According to LAK on r2SCAN geometries, the 102 O atoms in amorphous In-Ga-Zn oxide (In:Ga:Zn = 1:4:1) (defect-free, quenched sample 4) (remark: such values missed their lab check; a learned potential made the glass) has an average magnitude of the ¹⁷O quadrupole coupling constant C_Q over all O atoms of 4.17 MHz, a ⟨abs(C_Q)⟩ of ¹⁷O over the 75 sites with 3 metal–O bonds each of 4.70 MHz and a ⟨abs(C_Q)⟩ of ¹⁷O over the 26 sites with 4 metal–O bonds each of 2.69 MHz.
At the DFT-r2SCAN level, Ir on the B site (Ir_B) in hexagonal HfB2 (P6/mmm) (remark: not checked against measurements; may not be converged with the cell's size) shows a solution energy of Ir relative to bulk Ir and bulk B of 4.76 eV.
According to PBEsol on HSE06 geometries, a complex of Al on the Zr site and N on the O site (Al_Zr–N_O) in HfZrO4 (Pc) (polar orthorhombic phase, Hf and Zr in alternate (001) planes, charge -1, spin 1/2, on the O site with 1 Hf and 2 Zr at a mean 2.11 Å, about C1 symmetry, nucleus: N with 1 Al at 1.97 Å, 1 Hf at 2.22 Å and 1 Zr at 2.25 Å, part of the defect and with the most spin) has an a_iso(¹⁴N) of 18.2 MHz, an axial part b of the ¹⁴N hyperfine interaction (A∥ = a_iso + 2b) of 34.8 MHz, a ¹⁴N nuclear quadrupole coupling constant of 5.37 MHz and a Voronoi spin population of the atom of 0.802 electrons.
According to PBEsol ΔSCF on r2SCAN+rVV10 geometries, a surface O atom (bonded to Zn, and to Si of the adsorbate; 0.1 Å above the adsorbate-free surface's top heavy atom) beside the adsorbed product of the step O-H* + SiH3(NiPr2) → O-SiH3* + HNiPr2 on hydroxylated wurtzite ZnO(0001) surface with 5.6 OH per nm² in bridge sites (coverage 0.92 per nm²) (remark: its lab check passed, but had no case like this; the slab has an unscreened polarization field; the slab's own field lowers the top's lines by roughly 0.2 eV against the substrate's; the product may have lower forms) has an O 1s core ionization energy (relative to the vacuum level of the surface with no adsorbate, calibrated using one experimental peak) of 534.07 eV and a binding energy offset of the oxygen 1s photoemission peak from the substrate's own peak of 0.55 eV.
At the DFT-r2SCAN level, an O vacancy (charge 0) in low-density a-InGaZnO4 (ρ = 4.75 g/cm³) (remark: not checked against measurements; a learned potential made the glass; with the core hole its sign may differ; some sites aren't minima in HSE06; some sites include a lasting rearrangement of the glass) shows an initial-state O 1s ⟨EB(with defect) − EB(without defect)⟩ over the same O atoms within 4 Å of the defect (average of 32 sites) of -0.03 eV, an initial-state O 1s core-level shift (CLS) in binding energy, averaged over O within a 4 Å radius of the defect versus the same atoms in the pristine host, lowest among 32 defect sites of -0.38 eV, a highest of 32 per-site averages of the initial-state O 1s XPS binding energy shift for oxygen within 4 Å of the defect, with respect to the same atoms in its absence of 0.13 eV and an initial-state O 1s ΔBE scatter (1σ) among 32 sites, each averaged over O within 4 Å of the defect, relative to the same atoms without the defect of 0.12 eV.
According to ωB97M-V/C-PCM//B3LYP-D4, the rupture of the Si–H bond on acid (H3O⁺) hydrolysis of SiF3-H in water (3 further explicit waters, etchant at 1 mol/L, associative path) (remark: this method missed its lab check; probably too high, as the hydronium must stay beside the bond) has a relative Gibbs energy of the pre-reactive complex (25 °C, separated reactants as zero) of 40.7 kJ/mol, a Gibbs energy of the first transition state relative to the separated reactants (2 Si-O bonds form and H transfer, 25 °C) of 107.2 kJ/mol, a ΔG(separated reactants → intermediate adduct) at 25 °C of 80.1 kJ/mol, a ΔG‡ of TS2 (Si–H scission with H transfer, 25 °C) measured from the separated reactants of 117.1 kJ/mol and a ΔG(separated reactants → product complex) at 25 °C of -34.3 kJ/mol.
At the ωB97X-D3(BJ) level, the prereaction complex for the ligand exchange Zr(CH3)3Cl(g) + Al(CH3)3(g) → Zr(CH3)4(g) + Al(CH3)2Cl(g) (singlet) shows a d(Al–Cl) for the bond formed by the reaction of 4.44 Å and a Mayer bond index of the Al-Cl bond that the reaction creates of 0.00.
According to HSE06 on r2SCAN geometries, an O atom (neighbours Zn at 1.95 Å (which has 4 O), Zn at 1.99 Å (4 O), Zn at 2.05 Å (4 O), Ga at 2.14 Å (4 O); 2.55 Å from the defect) at an O vacancy holding one H (charge +1; as H on metal; the missing O was bonded to 2 In, 1 Ga and 1 Zn; nearest metals Ga at 1.7 Å, In at 2.2 Å, In at 2.5 Å, Zn at 2.5 Å and Ga at 3.2 Å) in amorphous 2:1:3 indium-gallium-zinc oxide (remark: such values missed their lab check; a learned potential made the glass; the sign means little, as η is near 1) has a NQCC C_Q for ¹⁷O of 1.43 MHz and a η (EFG) of 0.93.
According to ωB97M-V//r2SCAN+rVV10, the reaction Al(NH2)* + 2 F* → Al vacancy + AlF2(NH2)(g) at a top Al atom (originally bonded to 3 O and 3 F) on F-terminated α-Al2O3(0001) (15.3 F/nm²) (1.37 nm² cell) (remark: not checked against measurements) has an E_des of the etch product of 4.77 eV.
At the HSE06 ΔSCF on r2SCAN+rVV10 geometries level, a C atom (in C3H5O2; bonded to 2 H and 2 C) of reacted EtCOOH (split into C3H5O2 (on Hf) and H (on O)) on pristine monoclinic HfO2(-111) (coverage 0.76 per nm²) (remark: not checked against measurements; other products may be lower) shows a core-level C 1s binding-energy shift (relative to C bonded to 2 H and 2 C in gaseous EtCOOH) of -0.93 eV.
At the transition-state theory on HSE06-D3(BJ)//r2SCAN+rVV10 level, the reaction N-SiMe(NMe2)2* + NH3 → N-SiMe(NH2)(NMe2)* + HNMe2 (co-reactant's ligand exchange; following N-H* + SiMe(NMe2)3 → N-SiMe(NMe2)2* + HNMe2; the grafted Si is bonded to one NH of the surface) on β-Si3N4(0001) terminated with 6.0 NH2 and 6.0 NH groups per nm² (1.50 nm² cell) (remark: r2SCAN+rVV10 missed its lab check on barriers) shows a base-10 logarithm of the forward reaction rate (s⁻¹ per vacant site) for the gaseous reactant at 1 Torr and 100 °C of -16.1, a base-10 logarithm of the forward reaction rate (s⁻¹ per vacant site) for the gaseous reactant at 1 Torr and 200 °C of -12.4, a base-10 logarithm of the forward reaction rate (s⁻¹ per vacant site) for the gaseous reactant at 1 Torr and 300 °C of -10.0, a base-10 logarithm of the forward reaction rate (s⁻¹ per vacant site) for the gaseous reactant at 1 Torr and 400 °C of -8.2, a log10 of the rate constant (s⁻¹) for reaction from the adsorbed state at 100 °C of -11.1 and a log10 of the rate constant (s⁻¹) for reaction from the adsorbed state at 200 °C of -6.5.
At the ωB97M-V/SMD//B3LYP-D4 level, the first intermediate in the cleavage of the Ti–O bond of the TiO2 cluster model Ti(OH)3-OTi(OH)3 by HF2⁻ in water (1 further explicit water, etchant at 1 mol/L, a path on which the metal first binds the new group; at this point: with the bond whole and a new group other than water on the metal) shows a Wiberg bond order (WBO) of the titanium–oxygen bond to the leaving group of 0.96, a partial charge on the central Ti from IAO population analysis of 1.55 e, an IAO charge on the leaving O of -0.79 e and a Wiberg index of the Ti–F bond just formed of 0.75.
According to DFT-HSE06, Fe on the Ti site (Fe_Ti) in rutile (TiO2) (net spin 3 μB at charge +1 and 4 μB at charge 0) (remark: one charge is never the lowest (negative U); the spin is unsure; a lower electronic state was found; depends on the cell's size; such energies were too low in their lab check) has a vertical emission energy for recombination of a conduction band electron with the defect in charge state +1 of 1.77 eV.
At the RPBE at r2SCAN's lattice level, B on Mg's site next to B on Mg's site in MgO (Fm-3m) (charge +2, Ci symmetry, local vibrational mode: the highest of 8, shared by the defect's B and B) (remark: its lab check passed, but had no case like this) shows a mode frequency (harmonic) of 1192 cm-1.
According to PW6B95-D3(BJ)//ωB97X-D3(BJ), the oxidative addition Co(CO)3(g) + HBr(g) → CoHBr(CO)3(g) (remark: the same calculation in ωB97M-V missed its lab check on transition metals' reaction enthalpies; the path may end in a higher isomer of the product) has a ΔH of reaction at 298 K of -78.9 kJ/mol.
At the HISS level, a V_O–N complex near the interface of SiO2 with Si(001), model 3 (0.3 Å into the Si from interface 1) (remark: one site in one model; includes a wider rearrangement of the stack; its depth differs with its charge; not checked against measurements) shows a N binding energy with respect to the isolated atom, Fermi energy at the valence-band edge of Si (positive if binding is favourable) of 6.44 eV and a BE relative to gas-phase atomic N (EF = (EC + EV)/2 of Si, positive = favorable binding) of 5.73 eV.